Within vdW-DF-cx, the (010) orthorhombic InBi surface in Pmmn, #59 (film thickness 14.1 Å) (remark: doubtful: it includes the strain energy of another functional's geometry) is found to have a surface energy of 0.59 J/m2.
Within PBEsol+DMFT, the (110) tetragonal Fe3Co2Pd surface in P4/mmm, #123 (film thickness 7.7 Å) is found to have a largest lasting moment of a d shell in the paramagnet of 2.830 μB and a largest instantaneous moment of a d shell of 2.949 μB.
the (110) zinc-blende LiCl surface (film thickness 7.7 Å) was studied in r2SCAN meta-GGA, where its ionization potential equals 7.91 eV.
The Hf_Y defect in rhombohedral YSc2Pd4In in R-3m, #166 (substituted fraction x = 1/4) was studied in AM05, where its density of states within about 0.4 eV of the Fermi level equals 0.579 states/eV per atom.
The neutral Cu_Ge defect in monoclinic Cu5Ge in C2/m, #12 (cell size N_atoms = 36) was studied in r2SCAN+D3(BJ)-ATM, where its density of states within about 0.4 eV of the Fermi level equals 0.299 states/eV per atom.
Within DFT (PBEsol), the (100) surface of Pd5In2Ge in Pbam (11.2 Å film) is found to have a density of states within about 0.2 eV of the Fermi level of 0.367 states/eV per atom.
Within HSE06 hybrid DFT, orthorhombic Hf3PAs in Cmcm, #63 is found to have a calculated band gap of 0.00 eV.
The neutral Ni_In defect in tetragonal ordered TiPdNiIn0.5Al0.5 in P-4m2, #115 (cell size N_atoms = 32) was studied in r2SCAN meta-GGA (remark: doubtful: the average over energy may be far from the value at the Fermi level itself, and can even change the other way), where its density of states within about 0.4 eV of the Fermi level equals 0.743 states/eV per atom.
Within HSE12s, the W_Ta defect in tetragonal TaNi6Ga in P4/mmm, #123 (substituted fraction x = 1/4) (remark: doubtful: the average over energy may be far from the value at the Fermi level itself, and can even change the other way) is found to have a density of states within about 0.4 eV of the Fermi level of 0.297 states/eV per atom.
BaYCuSe3 in P21/m was studied in r2SCAN meta-GGA, where its calculated band gap equals 0.88 eV.
Within r2SCAN meta-GGA, the (010) monoclinic CuAlSeTe surface in Cc, #9 (film thickness 4.1 Å) is found to have an ionization potential of 5.96 eV.
Within r2SCAN meta-GGA, the (11-20) trigonal Ru2CoNi3 surface in P3m1, #156 (film thickness 3.9 Å) is found to have a calculated band gap of 0.00 eV.